Simulation summary

Calculations on Tl4Fe3Cl12 in C2/m with r2SCAN+U+rVV10 yield a net magnetization of 0.0 μ_B/atom.
Calculations on As2 Ba1 In1 Na1 in I-4m2 with HSEsol yield a ΔEf of -0.8 eV atom⁻¹.
Calculations on Li5Hg2As3Se12 in Pc with r²SCAN yield a Bader charge on Se of -0.60 e.
With r²SCAN, we obtain for ordered Rb0.5Na0.5TaO3 in Fm-3m a calculated band-gap energy of 2.6 eV.
In the lab, ErI3 (R-3) shows a density of 5.5 g/cm³ (hexagonal, approximate). Calculations on ErI3 (erbium iodide) in R-3 with r2SCAN+rVV10 yield a D_calc of 5.48 g/cm³ and an energy relative to the most stable decomposition products of -233 meV/atom.
Calculations on K2C2O5 in P21 with r²SCAN yield a D_calc of 2.34 g/cm³, an energy relative to the most stable decomposition products of 6 meV/atom and a cohesive energy Ec of 5.21 eV atom⁻¹.
With r²SCAN, we obtain for Ca1 Pt1 in Cmcm (NSP calculation) a shear elastic modulus of 29 GPa and a Young's modulus (Y) of 77 GPa.
With HSE06, we obtain for Al1 H1 O6 Si2 in P1 a calculated band-gap energy of 7.0 eV.